DFT results

- α-quartz SiO2, phosphorus–nitrogen defect pair (P_Si–N_O), charge +1, spin 1/2, about C1 symmetry, nucleus: O with 2 Si at 1.60 to 1.62 Å, 2.7 Å from the atom with the most spin: HSE06 isotropic ¹⁷O hyperfine coupling a -1.46 MHz, axial ¹⁷O hyperfine coupling b (A∥ = a + 2b) -2.61 MHz, quadrupole coupling eQVzz/h of ¹⁷O -5.24 MHz, field-gradient asymmetry η 0.15, net spin on the atom (in its Voronoi cell) 0.013 electrons, net p spin on the atom (in its PAW sphere) 0.012 electrons
- low-density a-InGaZnO4 (ρ = 5.53 g/cm³), O atom (bonded to 1 Ga and 3 Zn; 3.00 Å from the defect) at an O vacancy (charge 0; the missing O was bonded to 1 In, 1 Ga and 1 Zn; nearest metals Ga at 1.5 Å, Zn at 1.7 Å, In at 2.1 Å, Ga at 2.8 Å and Ga at 3.3 Å): LAK on r2SCAN geometries (remark: such values missed their lab check; a learned potential made the glass) quadrupole coupling C_Q of ¹⁷O -2.08 MHz